DFT results

Formula	System	Method	Remark	Initial-state In 1s binding-energy shift (relative to its element's mean in the defect-free film) [eV]	Initial-state In 1s binding-energy shift (relative to the same atom without the defect) [eV]
non-crystalline InGaZnO4	In atom (bonded to 5 O; 3.24 Å from the defect) at an O vacancy holding one H (charge +1; as H on metal; the missing O was bonded to 2 Ga and 1 Zn; nearest metals Ga at 1.8 Å, Zn at 2.0 Å, Ga at 2.8 Å, In at 2.9 Å and In at 3.4 Å)	DFT (r2SCAN)	not checked against measurements; a learned potential made the glass; includes a lasting rearrangement of the glass; without the cell's charged background, about 0.2 eV higher per unit of positive charge; with the core hole its sign may differ	0.38	-0.03